r2SCAN predicts that Fe3V4La3 (space group #129) has an atomic volume of 21.1 Å3/atom.